Formula	Symmetry	System	Functional	Result
hexagonal Zr$_4$C$_3$P	#194	$\mathrm{H_{i}}^{0}$, 48-site supercell	GGA-PBEsol	density of states within about 0.4 eV of the Fermi energy 0.227 states/eV per atom
trigonal Al$_5$InAs$_4$Sb$_2$	#156	$\mathrm{Hg_{Al}}$ (site 4 of 5), 1 in every 20 substituted	MACE-MPA-0 (machine-learned potential)	substitution energy 1.08 eV
rhombohedral Bi$_8$Pd$_3$Pt	#148	$\mathrm{Cd_{Bi}}$ (next to 1 Bi and 3 Pd), 1 in every 16 substituted	r²SCAN	cell parameter a 9.550 angstrom; unit-cell parameter c 11.73 angstrom; ⟨d$_{NN}$⟩ (dopant site, 4-fold coordination) 2.851 angstrom; ΔV/V (per-atom volumes) -0.605 %
TiPt2S5Se	P3m1	In substituting for Pt (site 2 of 2), 7.14% In	r²SCAN+D3(BJ)	cell parameter a 3.536 angstrom; unit-cell parameter c 16.15 angstrom; ⟨d$_{NN}$⟩ (dopant site, 6-fold coordination) 2.568 angstrom; ΔV/V (per-atom volumes) 0.070 %